1. amorphous In-Ga-Zn-O (In:Ga:Zn = 1:1:4), O atom (neighbours Ga at 1.86 Å (which has 4 O), Zn at 1.96 Å (3 O), In at 2.09 Å (5 O); 2.67 Å from the defect) at an O vacancy (charge +1; the missing O was bonded to 1 In and 2 Zn; nearest metals Zn at 1.6 Å, Zn at 1.7 Å, Zn at 2.7 Å, In at 3.0 Å and In at 3.1 Å): LAK on r²SCAN geometries (remark: a learned potential made the glass; it may ionize in a larger cell; this form is never the stable one in HSE06) spin-up minus spin-down s-electron count in the atomic PAW sphere 0.004 electrons, spin-up minus spin-down p occupancy of the atom's PAW sphere 0.042 electrons
2. amorphous Ga-Zn oxide (Ga:Zn = 1:1), O atom (neighbours Ga at 1.83 Å (which has 3 O), Ga at 2.01 Å (5 O), Ga at 2.01 Å (5 O); 2.84 Å from the defect) at an O vacancy (charge +1; the missing O was bonded to 1 Ga and 2 Zn; nearest metals Ga at 1.6 Å, Zn at 1.8 Å, Zn at 2.3 Å, Ga at 3.1 Å and Ga at 3.5 Å): LAK on r²SCAN geometries (remark: a learned potential made the glass; this form is never the stable one in HSE06) spin-up minus spin-down s-electron count in the atomic PAW sphere 0.003 electrons, spin-up minus spin-down p occupancy of the atom's PAW sphere 0.050 electrons
3. InGaZnO₄ (amorphous, quench rate = 3 K/ps), O atom (neighbours Ga at 1.81 Å (which has 4 O), Zn at 1.98 Å (4 O), In at 2.10 Å (5 O); 3.25 Å from the defect) at an O vacancy (charge +1; the missing O was bonded to 2 In and 1 Ga; nearest metals Ga at 1.7 Å, In at 1.9 Å, In at 2.4 Å, Zn at 3.2 Å and Zn at 3.3 Å): LAK on r²SCAN geometries (remark: a learned potential made the glass; this form is never the stable one in HSE06) spin-up minus spin-down s-electron count in the atomic PAW sphere 0.005 electrons, spin-up minus spin-down p occupancy of the atom's PAW sphere 0.059 electrons
4. amorphous GaZnO_x (Ga/Zn = 1/5), H atom (neighbours Zn at 1.71 Å (which has 3 O), Zn at 1.72 Å (3 O); nearest O at 2.60 and 2.62 Å) at an O vacancy holding one H (charge 0; as H on metal; the missing O was bonded to 1 Ga and 3 Zn; nearest metals Ga at 1.7 Å, Zn at 2.0 Å, Zn at 2.0 Å, Zn at 2.2 Å and Zn at 3.1 Å): LAK on r²SCAN geometries (remark: a learned potential made the glass; this form is never the stable one in HSE06) spin-up minus spin-down s-electron count in the atomic PAW sphere 0.020 electrons
5. amorphous In-Ga-Zn-O (In:Ga:Zn = 1:3:6), H atom (neighbours In at 1.78 Å (which has 4 O), Zn at 1.89 Å (3 O); nearest O at 2.44 and 2.50 Å) at an O vacancy holding one H (charge 0; as H on metal; the missing O was bonded to 2 In, 1 Ga and 1 Zn; nearest metals In at 1.9 Å, Zn at 2.0 Å, Ga at 2.6 Å, In at 2.6 Å and Zn at 3.0 Å): LAK on r²SCAN geometries (remark: a learned potential made the glass; this form is never the stable one in HSE06) spin-up minus spin-down s-electron count in the atomic PAW sphere 0.004 electrons
6. a-Ga₂O₃, Ga atom (neighbours O at 1.89, 1.90, 2.00, 2.01 and 2.06 Å; nearest metal Ga at 2.96 Å; 2.02 Å from the defect) at an O vacancy (charge +1; the missing O was bonded to 3 Ga; nearest metals Ga at 1.7 Å, Ga at 1.9 Å, Ga at 2.0 Å, Ga at 3.1 Å and Ga at 3.4 Å): r2SCAN meta-GGA (remark: a learned potential made the glass; this form is never the stable one in HSE06) spin-up minus spin-down s-electron count in the atomic PAW sphere 0.007 electrons, spin-up minus spin-down p occupancy of the atom's PAW sphere 0.007 electrons, d spin density integrated over the atom's PAW sphere 0.005 electrons
7. amorphous In-Ga-Zn-O (In:Ga:Zn = 1:3:2), O atom (neighbours Ga at 1.86 Å (which has 4 O), Zn at 1.94 Å (4 O), Zn at 1.94 Å (4 O), In at 2.40 Å (4 O); 3.21 Å from the defect) at an O vacancy holding one H (charge 0; as H on metal; the missing O was bonded to 2 In and 1 Ga; nearest metals In at 1.7 Å, In at 2.0 Å, Ga at 2.2 Å, Zn at 3.4 Å and Zn at 3.5 Å): r2SCAN meta-GGA (remark: a learned potential made the glass; this form is never the stable one in HSE06) spin-up minus spin-down s-electron count in the atomic PAW sphere 0.007 electrons, spin-up minus spin-down p occupancy of the atom's PAW sphere 0.054 electrons
8. amorphous InZnO_x (In/Zn = 1/2), O atom (neighbours Zn at 1.97 Å (which has 4 O), Zn at 2.01 Å (3 O), In at 2.21 Å (5 O), In at 2.27 Å (6 O); 3.26 Å from the defect) at an O vacancy (charge +1; the missing O was bonded to 3 Zn; nearest metals Zn at 1.7 Å, Zn at 1.8 Å, Zn at 2.1 Å, Zn at 2.9 Å and Zn at 3.2 Å): LAK on r²SCAN geometries (remark: a learned potential made the glass; it may ionize in a larger cell; this form is never the stable one in HSE06) spin-up minus spin-down s-electron count in the atomic PAW sphere 0.006 electrons, spin-up minus spin-down p occupancy of the atom's PAW sphere 0.045 electrons
9. amorphous In-Ga-Zn-O (In:Ga:Zn = 2:3:1), O atom (neighbours Ga at 1.84 Å (which has 4 O), Ga at 1.90 Å (5 O), Ga at 2.16 Å (4 O), Ga at 2.25 Å (5 O); 2.34 Å from the defect) at an O vacancy (charge +1; the missing O was bonded to 1 In, 2 Ga and 1 Zn; nearest metals Ga at 1.8 Å, Ga at 2.3 Å, In at 2.3 Å, Zn at 2.8 Å and Ga at 3.4 Å): r2SCAN meta-GGA (remark: a learned potential made the glass; this form is never the stable one in HSE06) spin-up minus spin-down s-electron count in the atomic PAW sphere 0.005 electrons, spin-up minus spin-down p occupancy of the atom's PAW sphere 0.043 electrons